DFT results

compound  symmetry  case  method  remark  result
nitrogen  P63/mmc, no. 194  -  HSE06+D3  -  lowest optical phonon frequency at Γ (imaginary shown as negative) -38.78 cm^-1
CsKRb2Ag4Te4  I4mm  -  r2SCAN+D4  -  lowest optical phonon frequency at Γ (imaginary shown as negative) 32.73 cm^-1; relative permittivity εr (electronic contribution, averaged over directions) 5.928; n∞ (orientational average) 2.435
K2BaMo2O8  R-3m  -2% uniaxial strain along [1-100]  DFT (r2SCAN)  -  lowest optical phonon frequency at Γ (imaginary shown as negative) -26.46 cm^-1; relative permittivity εr (electronic contribution, averaged over directions) 2.956; n∞ (orientational average) 1.719
D022 VNi3  I4/mmm, no. 139  +3.38% shear strain between [100] and [001]  PET-OMat-S (machine-learned potential)  -  lowest optical phonon frequency at Γ (imaginary shown as negative) 197.9 cm^-1
SrPtTeO6  P312, no. 149  -4.5% biaxial strain in the (0001) plane, other dimensions held  DFT (PBEsol)  -  lowest optical phonon frequency at Γ (imaginary shown as negative) 144.4 cm^-1; relative permittivity εr (electronic contribution, averaged over directions) 4.322; n∞ (orientational average) 2.079; double refraction (ne − no) -0.334
FeNi2Te4  C2/m, no. 12  at 7.5 GPa  DFT (PBEsol)  -  lowest optical phonon frequency at Γ (imaginary shown as negative) 57.48 cm^-1
Ag7Cu  Fmmm, no. 69  -  EAM (force field)  -  lowest optical phonon frequency at Γ (imaginary shown as negative) 68.51 cm^-1
Zn2SeTe  P3m1  -  DFT (r2SCAN)  -  lowest optical phonon frequency at Γ (imaginary shown as negative) 36.94 cm^-1
Ru2PtNi  Cmmm, no. 65  -  vdW-DF3-opt2  -  lowest optical phonon frequency at Γ (imaginary shown as negative) 84.94 cm^-1
γ-TaNO  -  +2.4% biaxial strain in the (100) plane  DFT (r2SCAN)  -  lowest optical phonon frequency at Γ (imaginary shown as negative) 60.69 cm^-1; relative permittivity εr (electronic contribution, averaged over directions) 6.783; n∞ (orientational average) 2.604
CdPbTe2  R-3m, no. 166  -  DFT-LDA  -  lowest optical phonon frequency at Γ (imaginary shown as negative) 60.11 cm^-1
PbBrI  R-3m  at 3 GPa  r2SCAN+D3(BJ)  -  lowest optical phonon frequency at Γ (imaginary shown as negative) 26.75 cm^-1
HfPdGa  P-6m2, no. 187  -  hybrid DFT (HSE06)  -  lowest optical phonon frequency at Γ (imaginary shown as negative) 94.48 cm^-1
Hg4Zn2S3Se3  P3m1  -  PET-OMAD-S (machine-learned potential)  -  lowest optical phonon frequency at Γ (imaginary shown as negative) 16.84 cm^-1
ordered chalcopyrite zinc tin phosphide  -  +1.6% uniaxial strain along [001]  CAM-B3LYP+SOC  -  lowest optical phonon frequency at Γ (imaginary shown as negative) 96.84 cm^-1
SrMg2Sn2  I4/mmm  +2.4% uniaxial strain along [110], other dimensions held  hybrid DFT (HSE06)  -  lowest optical phonon frequency at Γ (imaginary shown as negative) 32.21 cm^-1
TiIrRhCd  I-4m2, no. 119  on the lattice of TiIrRhIn  hybrid DFT (HSE06)  -  lowest optical phonon frequency at Γ (imaginary shown as negative) 131.7 cm^-1
HfTe  I41md, no. 109  +6.75% shear strain between [110] and [001]  MACE-MPA-0 (machine-learned potential)  -  lowest optical phonon frequency at Γ (imaginary shown as negative) 78.99 cm^-1
Fe5Ni  P4/mmm  +3% uniaxial strain along [001], other dimensions held  DFT (PBEsol)  not the ground state  lowest optical phonon frequency at Γ (imaginary shown as negative) 79.53 cm^-1
Ta2Fe2Ir3Rh  Fmmm, no. 69  -  hybrid DFT (HSE06)  -  lowest optical phonon frequency at Γ (imaginary shown as negative) 38.39 cm^-1
KAgSe  P4/nmm  -  DFT (PBEsol)  -  lowest optical phonon frequency at Γ (imaginary shown as negative) 43.49 cm^-1
Li2BaHfO4  I-42m, no. 121  -  MACE-MPA-0 (machine-learned potential)  -  lowest optical phonon frequency at Γ (imaginary shown as negative) 120.0 cm^-1
magnesium sesquicarbide  Pnnm, no. 58  +2.25% shear strain between [001] and [010]  DFT (PBEsol)  -  lowest optical phonon frequency at Γ (imaginary shown as negative) 99.56 cm^-1; relative permittivity εr (electronic contribution, averaged over directions) 5.597; n∞ (orientational average) 2.366
TiNbSi2As2  P4mm  -  HISS  -  lowest optical phonon frequency at Γ (imaginary shown as negative) 116.7 cm^-1
Sb2Se2Te  R-3m  -  DFT-LDA  -  lowest optical phonon frequency at Γ (imaginary shown as negative) 59.81 cm^-1
SrAuSi  P-6m2, no. 187  -  rev-vdW-DF2  -  lowest optical phonon frequency at Γ (imaginary shown as negative) 98.90 cm^-1
Ta2PtAl3  R-3m, no. 166  -  EAM (force field)  doubtful: it relaxed to a cell whose proportions differ from the given one's by over 8%  lowest optical phonon frequency at Γ (imaginary shown as negative) -46.93 cm^-1
hexagonal diamond silicon  P63/mmc, no. 194  +1.5% shear strain between [1-100] and [0001]  PET-MAD-S 1.6 (machine-learned potential)  -  lowest optical phonon frequency at Γ (imaginary shown as negative) 119.5 cm^-1
MgGeSnS3  P3m1, no. 156  -  PET-OMat-S (machine-learned potential)  -  lowest optical phonon frequency at Γ (imaginary shown as negative) -27.70 cm^-1
SrP  Immm, no. 71  -  DFT (PBEsol)  -  lowest optical phonon frequency at Γ (imaginary shown as negative) 116.3 cm^-1
Mg2HgO3  R-3m, no. 166  -  DFT (PBEsol)  -  lowest optical phonon frequency at Γ (imaginary shown as negative) 108.0 cm^-1
Hf2V3Cu  R-3m, no. 166  -  DFT (PBEsol)  -  lowest optical phonon frequency at Γ (imaginary shown as negative) 123.4 cm^-1